Calculated properties

Crystal & Case & Functional & Remark & Result \\
\hline
C on Si's site near the interface of nitrided SiO2 on 4H-SiC(11-20) & 2.3 Å into the 4H-SiC from interface 2, at a site bonded to 3 C + 1 N & HSE06 & one site in one model & net spin moment (charge state +1) 1 μB; length of the C atom's shortest bond, to N (charge state +1) 1.371 Å; intrinsic atomic orbital (IAO) charge of the C atom (charge state +1) 0.29 e; largest Hirshfeld spin of one atom, on C (charge state +1) 0.55 μB \\
Se-site Au in free-standing 2H-WSe$_{2}$ single layer & - & HSE06 & such sites, shapes and spins missed their lab check & net spin moment (charge -1) 2 μB; distance from the Au atom to its nearest neighbour, W (charge -1) 2.73 Å; Bader charge of the Au atom (charge -1) -0.37 e \\
an O vacancy with added 2 F near the interface of amorphous HfO2 on amorphous InGaZn4O7 & 0.9 Å into the amorphous InGaZn4O7 from interface 2 & HSE06 & one site in one model & net spin moment (charge state 0) 0.00 μB \\
missing O atom near the interface of amorphous HfO$_{2}$ with amorphous In$_{3}$GaZn$_{2}$O$_{8}$ & interface 1, depth 2.5 Å into a-In$_{3}$GaZn$_{2}$O$_{8}$, CN(In) = 3, CN(Zn) = 1 & HSE06 & one site in one model & net spin moment (charge state +1) 1 μB; shortest distance across the vacancy, Zn-In (charge state +1) 2.94 Å; largest Hirshfeld spin of one atom, on In (charge state +1) 0.26 μB \\